DFT results

Formula; Symmetry; System; Functional; Remark; Isotropic hyperfine interaction with the ²⁹Si nucleus [MHz]; b(²⁹Si) (A∥ = a + 2b) [MHz]
4H-carborundum; -; (C_i + P_Si) complex, 4H polytype, charge 0, spin 1/2, on the hexagonal site of Si, about Cs symmetry, nucleus: Si with 5 C at 1.86 to 2.21 Å, 2.21 Å from the atom with the most spin, mean of 2 alike; HSE06 hybrid DFT; the isotropic part lacks core polarization; -46.1; -3.08
c-elemental silicon; -; (Pt_Si + B_Si) complex, charge 0, spin 1/2, about C3v symmetry, nucleus: Si with 4 Si at 2.35 to 2.38 Å, 7.83 Å from the atom with the most spin, mean of 3 alike; PBEsol on HSE06 geometries; the isotropic part lacks core polarization; -4.89; -1.30
low quartz (silicon(IV) oxide); -; (O_i + C_Si) complex, charge +1, spin 1/2, about C1 symmetry, nucleus: Si with 4 O at 1.61 Å, 3.2 Å from the atom with the most spin; HSE06 hybrid DFT; the isotropic part lacks core polarization; 0.36; -0.36
β-Si3N4; P63/m; Mn on Si's site, charge +1, spin 1, about Cs symmetry, nucleus: Si with 4 N at 1.72 to 1.78 Å, 3.02 Å from the atom with the most spin; HSE06 hybrid DFT; the isotropic part lacks core polarization; -8.43; -0.99